Calculated properties

Calculations on a silver-on-zirconium substitution (Ag(Zr)) in amorphous Zr33.33O66.67 (at.%) (site-averaged, E_F at VBM, referenced to fcc Ag and ω-Zr) with r2SCAN (remark: the same calculation in HSE06 failed its lab check; a learned potential made the glass) yield a formation energy (charge 0) of 12.44 eV, a formation energy (charge -1) of 12.76 eV, a formation energy (charge -2) of 14.08 eV and a formation energy (charge -3) of 15.83 eV.

With r2SCAN, we obtain for Tl on Ti's site in amorphous TiO2 (mean over sites, Fermi level at the valence band's top, against hcp Tl and ω-Ti) (remark: the same calculation in HSE06 failed its lab check; a learned potential made the glass) a formation energy (charge 0) of 9.21 eV, a formation energy (charge -1) of 9.73 eV, a formation energy (charge -2) of 12.22 eV and a formation energy (charge -3) of 13.83 eV.

With r2SCAN, we obtain for a ruthenium interstitial defect (Ru(i)) in amorphous Si42.86N57.14 (at.%) (site average, E_F = 0 at the VBM, chemical potential of Ru set to hcp bulk) (remark: the same calculation in HSE06 failed its lab check in oxides; a learned potential made the glass) a formation energy (charge +3) of 2.65 eV, a formation energy (charge +2) of 2.12 eV, a formation energy (charge +1) of 2.60 eV and a formation energy (charge 0) of 3.99 eV.

Calculations on an oxygen self-interstitial (O(i)) in amorphous Sc40O60 (at.%) (mean across sites, Fermi energy at the valence band edge, with molecular O2 as the reference state) with r2SCAN (remark: the same calculation in HSE06 failed its lab check; a learned potential made the glass) yield a formation energy (charge +1) of 0.19 eV, a formation energy (charge 0) of 0.35 eV, a formation energy (charge -1) of 1.69 eV and a formation energy (charge -2) of 2.41 eV.

Calculations on a hydrogen-on-oxygen substitution (H(O)) in amorphous Hf18.18Si18.18N18.18O45.45 (at.%) (average over sites, Fermi level at the valence band maximum, referenced to the H2 and O2 molecules) with r2SCAN (remark: the same calculation in HSE06 failed its lab check in oxides; a learned potential made the glass) yield a formation energy (charge +1) of 3.12 eV, a formation energy (charge 0) of 6.04 eV and a formation energy (charge -1) of 8.08 eV.

With r2SCAN, we obtain for a gold atom occupying an indium site (AuIn) in amorphous InGaZnO₄ (site-averaged, E_F at VBM, μ from fcc Au and tetragonal In) (remark: the same calculation in HSE06 failed its lab check; a learned potential made the glass) a formation energy (charge +1) of 4.63 eV, a formation energy (charge 0) of 4.71 eV, a formation energy (charge -1) of 6.31 eV and a formation energy (charge -2) of 7.57 eV.

With r2SCAN, we obtain for an antimony-on-silicon substitution (Sb(Si)) in amorphous Si33.33O66.67 (at.%) (site-mean value, ε_F = 0 at VBM, reference phases: antimony (rhombohedral) and elemental silicon) (remark: the same calculation in HSE06 failed its lab check; a learned potential made the glass) a formation energy (charge +1) of 4.53 eV, a formation energy (charge 0) of 6.34 eV and a formation energy (charge -1) of 9.01 eV.

Calculations on Ce on Al's site in amorphous Al2O3 (mean over sites, Fermi level at the valence band's top, against fcc Ce and fcc Al) with r2SCAN (remark: the same calculation in HSE06 failed its lab check; a learned potential made the glass) yield a formation energy (charge +1) of -1.43 eV, a formation energy (charge 0) of 0.59 eV and a formation energy (charge -1) of 5.15 eV.

With r2SCAN, we obtain for interstitial Cu in amorphous ZnSnO3 (mean over sites, Fermi level at the valence band's top, against fcc Cu) (remark: the same calculation in HSE06 failed its lab check; a learned potential made the glass; only 1 of 6 sites gave a value) a formation energy (charge 0) of 1.56 eV and a formation energy (charge -1) of 3.37 eV.

With r2SCAN, we obtain for a tellurium-on-gallium substitution (Te(Ga)) in amorphous Ga40O60 (at.%) (mean over sites, Fermi level at the valence band's top, against trigonal Te and α-Ga) (remark: the same calculation in HSE06 failed its lab check; a learned potential made the glass) a formation energy (charge +3) of 0.31 eV, a formation energy (charge +2) of 1.48 eV, a formation energy (charge +1) of 1.88 eV and a formation energy (charge 0) of 5.07 eV.

With HSE06, we obtain for a nitrogen-on-oxygen substitution (N(O)) in amorphous La18.18Hf18.18O63.64 (at.%) (average over sites, Fermi level at the valence band maximum, referenced to the N2 and O2 molecules) (remark: this method failed its lab check; a learned potential made the glass) a formation energy (charge +1) of 3.16 eV, a formation energy (charge 0) of 5.36 eV and a formation energy (charge -1) of 7.56 eV.

With r2SCAN, we obtain for a carbon interstitial defect (C(i)) in amorphous La40O60 (at.%) (mean of the sampled sites, Fermi energy at the valence band edge, relative to graphitic carbon) (remark: the same calculation in HSE06 failed its lab check; a learned potential made the glass) a formation energy (charge -2) of 8.86 eV, a formation energy (charge -3) of 11.61 eV and a formation energy (charge -4) of 14.56 eV.

With HSE06, we obtain for Cl on O's site in amorphous LaAlO3 (mean over sites, Fermi level at the valence band's top, against Cl2 molecules and O2 molecules) (remark: this method failed its lab check; a learned potential made the glass) a formation energy (charge +1) of -0.25 eV.

With r2SCAN, we obtain for an yttrium-on-hafnium substitution (Y(Hf)) in amorphous Hf33.33O66.67 (at.%) (site-averaged, E_F at VBM, referenced to hcp Y and hcp Hf) (remark: the same calculation in HSE06 failed its lab check; a learned potential made the glass) a formation energy (charge 0) of 2.22 eV and a formation energy (charge -1) of 2.49 eV.

Calculations on a nitrogen-on-oxygen substitution (N(O)) in amorphous Sn33.33O66.67 (at.%) (average over sites, Fermi level at the valence band maximum, referenced to the N2 and O2 molecules) with r2SCAN (remark: the same calculation in HSE06 failed its lab check; a learned potential made the glass) yield a formation energy (charge +1) of 3.56 eV, a formation energy (charge 0) of 4.64 eV and a formation energy (charge -1) of 5.76 eV.

With r2SCAN, we obtain for a potassium interstitial defect (K(i)) in amorphous Al25Si12.5O62.5 (at.%) (site-averaged value, E_F = E_v, μ(K) = E(bcc K) per atom) (remark: the same calculation in HSE06 failed its lab check; a learned potential made the glass) a formation energy (charge +1) of -4.39 eV and a formation energy (charge 0) of -0.02 eV.